Computed values

[GGA-PBEsol] MgZn2-type GdOs2: lattice constant a = 5.257 Å, unit-cell parameter c = 8.866 Å, crystal density = 16.83 g/cc, mean distance to the closest neighbouring atom = 2.765 Å, minimum interatomic distance = 2.569 Å; vs observed: a = 5.319, c = 8.838 Å (MgZn2 type (C14))
[MACE-MPA-0 (machine-learned potential)] orthorhombic Al1 Au5 Pd6 in Immm, orthorhombic (remark: without LO-TO splitting): highest optical phonon frequency at Γ = 224 1/cm
[GGA-PBEsol] Cs2KRhCl6 in Fm-3m (remark: without LO-TO splitting): highest optical phonon frequency at Γ = 327 1/cm
[LDA] monoclinic Br4 Mg1 Pb1 in P2/m, monoclinic, ultrathin sheet, 2 layers thick: theoretical lowest direct band-gap energy E_dir = 3.393 eV
[r²SCAN] Zr5TaGe4 in P4/m, neutral Zr vacancy (4-fold site), 30-atom cell: average outward displacement of the defect's nearest neighbors = -0.031 Å, displacement d_max of the most displaced host atom = 0.168 Å
[LDA] orthorhombic Cl2 Ti1 in Fmm2, orthorhombic, Nb_Ti, substitution level 1/12: theoretical width of the largest electronic gap close to EF = 0.713 eV, theoretical E_LUMO − E_HOMO = 0.000 eV
[r²SCAN] monoclinic As3 Nb4 P3 Ta2 in C2, monoclinic, neutral As_Nb (site 3 of 3), 36-atom supercell (remark: doubtful: the moment doesn't fit the electron count, so bands are partly filled on this k-mesh): M_tot per cell = 0.666 μB, largest single-site spin moment (m_max) = 0.151 μB
[HSE] orthorhombic Ba1 Mg2 O7 Ti2 in Cmm2, orthorhombic: enthalpy of formation = -3.05 eV per atom
[HISS] tetragonal Ag1 Ba5(101) surface in P4/mmm, tetragonal, 8.1 Å thick film (remark: doubtful: it includes the strain energy of another functional's geometry): surface energy σ = 0.38 J/m^2
[HSE] La2MoO5 in I4/m, Nb substituting for Mo, 1 in 4 (remark: doubtful: the run may have ended in a false, metastable or unconverged electronic or spin state): M_tot per cell = 3 μB, largest single-site spin moment (m_max) = 0.393 μB
[GGA-PBEsol] orthorhombic Mg2 O4 Si1(001) surface in Fddd, orthorhombic, 8.1 Å thick film: theoretical band gap = 3.26 eV; vs observed: bulk Mg2 O4 Si1 (forsterite, Pnma): optical gap 7.5 eV (single crystal, onset of absorption, possibly excitonic, band gap may be higher, optical transmission)
[r2SCAN+rVV10] Cr4NiGaS8 in I-4m2, neutral S vacancy (next to 3 Cr and 1 Ga), 28-atom cell (remark: doubtful: the cells may be in different spin or electronic states, so their differences needn't come from the stated change): mean density of states in a window of roughly ±0.4 eV centred on EF = 0.181 states/eV per atom, spin polarization P close to the Fermi level = -41.24 %
[GGA-PBEsol] tetragonal Fe1 Nb4 Ta3 in P4/mmm, tetragonal, neutral V_Fe, 32-atom supercell (remark: doubtful): M_tot per cell = 1.118 μB
[r²SCAN] CoNb3S6 in P6322, Sn substituting for Co, 1 in 4: mean density of states in a window of roughly ±0.4 eV centred on EF = 0.366 states/eV per atom
[r²SCAN] tetragonal Mn4 Nb1 P2(001) surface in P42/mnm, tetragonal, 3.6 Å thick film: mean distance to the closest neighbouring atom = 2.255 Å, slab thickness d between the centres of the outermost atoms = 2.112 Å, minimum interatomic distance = 2.118 Å
[HSE] orthorhombic In2 S3 in Imm2, orthorhombic: lattice constant a = 3.976 Å, lattice parameter b = 12.12 Å, unit-cell parameter c = 5.666 Å, crystal density = 3.963 g/cc, mean distance to the closest neighbouring atom = 2.438 Å, minimum interatomic distance = 2.391 Å; vs observed: In2 S3 (β, I41/amd): density 4.63 g/cm³ (300 K)
[HLE16] MgGeF4 in P1 (remark: doubtful): effective mass of electrons = 2.46 mₑ
[r2SCAN+D3(BJ)] Nb2Te in P4/nmm: lattice constant a = 3.472 Å, unit-cell parameter c = 10.62 Å, crystal density = 8.132 g/cc, mean distance to the closest neighbouring atom = 2.857 Å, average spacing between adjacent layers = 10.62 Å
[GGA-PBEsol] orthorhombic As1 Ga4 N3 in Pmn21, orthorhombic, neutral V_Ga (site 2 of 4), 32-atom supercell: mean density of states in a window of roughly ±0.4 eV centred on EF = 0.235 states/eV per atom
[PET-OMat-S (machine-learned potential)] monoclinic Ta2 Te3 in P21/m, monoclinic, ultrathin sheet, 1L (remark: doubtful: it includes the strain energy of another functional's geometry): enthalpy of formation = -0.30 eV per atom
[HISS] Nb3Pd in Pm-3n, neutral Nb vacancy, 32-atom cell: mean density of states in a window of roughly ±0.4 eV centred on EF = 0.659 states/eV per atom
[HSE] trigonal Cu2 Pt1 in P-3m1, trigonal: mean density of states in a window of roughly ±0.2 eV centred on EF = 0.267 states/eV per atom
[r²SCAN] Ba3Sb2O in Pbam: theoretical width of the largest electronic gap close to EF = 0.660 eV, theoretical E_LUMO − E_HOMO = 0.660 eV
[r2SCAN+rVV10] tetragonal Cl2 Rb1 in I4/mmm, tetragonal, Se_Cl (6-fold site), substitution level 1/20 (remark: doubtful: the cell's symmetry or starting geometry may have kept it from a lower structure): theoretical E_LUMO − E_HOMO = 0.000 eV